{"formula": "Fe6TeO12", "sg": "No. 148", "xc": "DFT-r2SCAN", "density [g/cc]": 4.90, "energy of cohesion [eV per atom]": 4.87}
{"formula": "FeNi3", "sg": "P63/mmc", "xc": "DFT-r2SCAN", "density [g/cc]": 8.89, "E_compound − E_competing phases [meV per atom]": 21, "energy of cohesion [eV per atom]": 4.76, "D(EF) [per eV per atom]": 0.65}
{"formula": "SrCdAlF7", "sg": "No. 64", "xc": "DFT-r2SCAN", "density [g/cc]": 4.77, "E_compound − E_competing phases [meV per atom]": 9, "energy of cohesion [eV per atom]": 4.84}
{"formula": "Cu2Sn2O5", "sg": "No. 1", "xc": "r²SCAN+rVV10", "density [g/cc]": 7.12, "E_compound − E_competing phases [meV per atom]": 54, "energy of cohesion [eV per atom]": 4.70, "D(EF) [per eV per atom]": 0.06}